Computed values

Formula	Symmetry	System	Functional	Remark	Result
Ga2BAs3	I-4m2, #119	+1.5% (001) biaxial strain	HSE12	-	calculated minimum direct band gap 1.536 eV
YRb3I6	R-3, #148	-	PET-OMat-S (machine-learned potential)	-	E_form -1.61 eV atom⁻¹
BiFrBr6	R-3, #148	-	r²SCANh+SOC	-	calculated minimum direct band gap 1.036 eV
Bi3Ca6IBr2	C2/m, #12	-	SevenNet-l3i5 (machine-learned potential)	-	E_form -1.27 eV atom⁻¹
Ta2BaS6	P-31m, #162	-	TPSS	-	atomic volume 27.2 Å3/atom
NiTaSi	F-43m, #216	+2% (001) biaxial strain	PBEsol	-	density of states within about 0.2 eV of the Fermi energy 0.749 states/eV per atom; mean magnitude of the group velocity on the Fermi surface 3.750 10⁵ m/s; isotropically averaged Drude plasma energy 4.608 eV; unscreened plasma energy in the basal plane 4.552 eV; Drude plasma energy ħω_p along the c axis 4.718 eV; directionally averaged resistivity–mean free path product 9.358 10⁻¹⁶ Ω m²
YbCs2Cl4	I4/mmm, #139	+0.75% (001) biaxial strain	TASK	4f levels left out	calculated band-gap energy 7.79 eV
MgVO3	Cmcm	-	rSCAN	-	highest spin moment of any atom 1.017 Bohr magnetons